- HgAsP (space group R3m): DFT-PBEsol bulk modulus 25 GPa
- YSc2Pd3 (space group P4/mmm), (001) in-plane biaxial strain of +1.6%: WC theoretical band gap 0.00 eV
- C3I3N3 (space group R-3c), under 4.5 GPa pressure: HSE06+D3 theoretical band gap 3.11 eV
- tetragonal KNbO3, (110) in-plane biaxial strain of -2%: DFT-HSE06 strain normal to the (110) plane 1.284 %
- Cs2AgBiCl6 double perovskite (space group Fm-3m), -0.75% biaxial strain in the (001) plane: DFT-PBEsol hole mass (harmonic mean over directions) 0.378 m_e, energy relative to the unstrained cell 0.697 meV/atom, mean in-plane stress, positive in tension -0.428 GPa
- La3Al15Ti5O37 (space group Cc): DFT (LDA) (remark: doubtful: it includes the strain energy of another functional's geometry) formation energy -3.41 eV per atom
- Al2CrTeO8 (space group Cmmm): DFT-r2SCAN magnetic moment 0.17 μB per atom
- RbPaF6 (space group Cmme), under 2.5 GPa pressure: PBE0 theoretical smallest direct gap 7.248 eV
- PbSe2 (space group Pbcn): DFT-PBEsol formation energy -0.25 eV per atom
- Ru5Pt4Mn (space group P4/mmm), constrained to the Fe5Pt4Mn lattice: DFT-r2SCAN theoretical band gap 0.00 eV
- RhCuF6 (space group Cm): rVV10 (remark: doubtful) density of states within about 0.4 eV of the Fermi level 0.580 states/eV per atom, spin polarisation near the Fermi level -40.63 %, largest spin moment on one atom 0.885 μB, energy relative to the C2/m order with 100% unlike pairs 21.90 meV/atom
- V11Co (space group Immm): PET-OMat-S (machine-learned potential) shear modulus (Hill average) 29.71 GPa, Young's modulus (Hill average) 84.49 GPa, Poisson's ratio (Hill average) 0.422, longitudinal speed of sound in a polycrystal 5.793 km/s, transverse speed of sound in a polycrystal 2.131 km/s, elastic Debye temperature 305.6 K
- Cr4Zn2CP (space group P-3m1): PBEsol+SOC (remark: doubtful) magnetic moment 0.01 μB per atom
- Al7GaP2As6 (space group Pmm2): GFN1-xTB (tight binding) volume 21.8 Å³ per atom
- Ni2AuTe6 (space group P-31m): DFT (LDA) volume 22.5 Å³ per atom
- Hf2Sn (space group I4/mcm): DFT-PBEsol volume 21.5 Å³ per atom
- MgPb3Se2Te2 (space group R3m), (10-10) in-plane biaxial strain of -3%: PET-OMat-S (machine-learned potential) volume 30.2 Å³ per atom
- Rh3Ni3Ru2Al8 (space group P4/mmm): WC density of states within about 0.4 eV of the Fermi level 0.352 states/eV per atom
- FeCo3Pt (space group P21/m), (001) biaxial strain, ε∥ = +1.5%, ε⊥ = 0: DFT-HSE06 theoretical band gap 0.00 eV
- V2Pd (space group Fmmm): WC density of states within about 0.4 eV of the Fermi level 1.065 states/eV per atom
- ordered Be2Hf0.25Ti0.75 (space group Fmmm): DFT-PBEsol formation energy -0.14 eV per atom
- Np2Ni2In (space group P4/mbm), +1.2% [110] uniaxial strain: PBEsol+SOC (remark: not the ground state) density of states within about 0.2 eV of the Fermi level 2.520 states/eV per atom, largest spin moment on one atom 2.981 μB, largest orbital moment on one atom, in size 2.966 μB
- Xe (space group Fm-3m), at 4 GPa: DFT (LDA) electron effective mass 0.29 electron masses
- ordered In0.75Ga0.25P (space group R-3m), under 1.5 GPa pressure: DFT-r2SCAN lattice constant a 3.798 Å, lattice constant c 37.29 Å, density 5.753 g/cm³, mean distance to the nearest neighbour 2.668 Å, shortest distance from Ga to its first shell of neighbours 2.590 Å, longest distance from Ga to its first shell of neighbours 2.590 Å
- MgHg2ZnTe4 (space group I-4): DFT-PBEsol formation energy -0.37 eV per atom
- tetragonal CsO2, (001) in-plane biaxial strain of -1.2%: LAK (remark: doubtful: the average over energy may be far from the value at the Fermi level itself, and can even change the other way) density of states within about 0.2 eV of the Fermi level 2.264 states/eV per atom
- ordered PbSnSe0.25Te1.75 (space group R3m), under 3 GPa pressure: DFT-r2SCAN lattice constant a 4.444 Å, lattice constant c 87.07 Å, density 7.614 g/cm³, mean distance to the nearest neighbour 3.118 Å, shortest distance from Sn to its first shell of neighbours 3.118 Å, longest distance from Sn to its first shell of neighbours 3.135 Å
- ordered As2S1.5Te1.5, free-standing 2D crystal, in-plane strain: +1.5%, biaxial: HSE06@PBE theoretical smallest direct gap 1.437 eV
- FeV2TeS5 (space group Cm): r2SCAN+rVV10 (remark: doubtful) spin polarisation near the Fermi level -24.27 %
- FeIr3 (space group Pm-3m), on the lattice of UIr3: DFT-PBEsol magnetic moment 0.88 μB per atom
- HgZnSeTe (space group P-4m2): r2SCAN0 theoretical smallest direct gap 1.535 eV
- C8H18N2S4 (space group C2/m): r2SCAN+D3(BJ) volume 10.7 Å³ per atom